DFT results

Formula	Symmetry	Case	Method	Remark	Result
SiSn	Ama2	-	r2SCAN+rVV10	-	DOS within ~0.2 eV of E_F 0.061 states/eV per atom
HgZnS2	P3m1	neutral zinc-on-mercury antisite (Zn_Hg), 36-atom supercell, referenced to the pure elements	DFT-PBEsol	doubtful: it includes the strain energy of another functional's geometry	E_form -1.3 eV
PtNiSi	P3m1	-	PET-OMat-S (machine-learned potential)	-	ΔH_f -0.5 eV atom⁻¹
InAlS3	Cm	sheet, 1 layer thick	PBE+D3	doubtful	valence band maximum below the vacuum level 6.5 eV
PbCdTe2	R-3m	-	optB86b-vdW	doubtful: it includes the strain energy of another functional's geometry	ΔH_f -0.3 eV atom⁻¹
Co2IrPtNi4Si8	Pm	-	DFT-r2SCAN	doubtful: it includes the strain energy of another functional's geometry	ΔH_f -0.5 eV atom⁻¹
Sc4AlN5	C2/m	-	DFT-r2SCAN	without LO-TO splitting	highest optical phonon frequency at Γ 673 cm⁻¹
ZrN	P63/mmc	(10-10) surface, 11.0 Å film	DFT-PBE	doubtful	DOS within ~0.2 eV of E_F 0.340 states/eV per atom